Calculated properties

CaPoO3 (space group R3c, no. 161) by r²SCAN → conduction-band effective mass 1.08 mₑ
NiHfS2Br2 (space group R-3m, no. 166) by r2SCAN+rVV10 → conduction-band effective mass 0.69 mₑ
TlCuZrSe3 (space group Cmcm, no. 63) by r²SCAN → conduction-band effective mass 0.68 mₑ
ZrNI (space group R-3m, no. 166) by r²SCAN → conduction-band effective mass 0.83 mₑ
TlTaO3 (space group Pm-3m, no. 221) by r2SCAN+rVV10 → conduction-band effective mass 0.47 mₑ
Sr2CaPbO4 (space group Fmm2, no. 42) by r²SCAN → conduction-band effective mass 1.25 mₑ
MnCl3 (space group Cc, no. 9) by r2SCAN+rVV10 → conduction-band effective mass 10.72 mₑ
Na3SbS4 (space group I-43m) by r²SCAN → conduction-band effective mass 1.04 mₑ
GeSiAsH (space group Pnma, no. 62) by r2SCAN+D4 → conduction-band effective mass 0.33 mₑ
AuTe2Br (space group Cmcm) by r2SCAN+rVV10 → conduction-band effective mass 0.30 mₑ
Bi12SiO20 (space group I23) by r²SCAN → conduction-band effective mass 0.84 mₑ [observed: electron mass = 14 m_e (photocarrier kinetic response)]
NaLiBa2Sb2 (space group Pmma, no. 51) by r2SCAN+rVV10 → conduction-band effective mass 0.40 mₑ
ZnTe by r²SCAN → conduction-band effective mass 0.12 mₑ [observed: electron mass = 0.122 m_e (cubic)]
In2Te2S (space group Imm2, no. 44) by r²SCAN → conduction-band effective mass 0.19 mₑ
LaMg3N3 (space group P63/m) by r²SCAN → conduction-band effective mass 0.41 mₑ
cubic double perovskite Cs2BiInBr6 by r2SCAN+rVV10 → conduction-band effective mass 0.29 mₑ
Tl2Mn2ThSe5 (space group C2/m, no. 12) by r²SCAN → conduction-band effective mass 3.29 mₑ
ZnIn2Se4 (space group Amm2) by r²SCAN → conduction-band effective mass 0.14 mₑ
TaNbS6 (space group P-1, no. 2) by r2SCAN+rVV10 → conduction-band effective mass 0.58 mₑ
K2BeZnP2 (space group Pmmn, no. 59) by r²SCAN → conduction-band effective mass 0.54 mₑ
Mg3(BO3)2 (space group Pnnm, no. 58) by r²SCAN → conduction-band effective mass 0.46 mₑ
GaSi3P (space group Pmn2_1, no. 31) by r²SCAN → conduction-band effective mass 0.37 mₑ
PbAs2O6 (space group P-31m, no. 162) by r²SCAN → conduction-band effective mass 0.39 mₑ
γ-Ag3SI by r2SCAN+rVV10 → conduction-band effective mass 0.21 mₑ
PbTiO3 (space group R3m, no. 160) by r²SCAN → conduction-band effective mass 2.18 mₑ
LuMg4O4N (space group I4/mmm) by r²SCAN → conduction-band effective mass 0.20 mₑ
NaBeAs (space group P6_3/mmc, no. 194) by r2SCAN+rVV10 → conduction-band effective mass 0.55 mₑ
Cd2SiO4 (space group I-4, no. 82) by r²SCAN → conduction-band effective mass 0.39 mₑ
WMoO6 (space group Pm, no. 6) by r2SCAN+D4 → conduction-band effective mass 0.91 mₑ
Zn2As3Br (space group C2/c) by r²SCAN → conduction-band effective mass 0.31 mₑ
α-Li3Sb by r²SCAN → conduction-band effective mass 0.30 mₑ
GeAsP (space group Pmc21) by r2SCAN+rVV10 → conduction-band effective mass 0.50 mₑ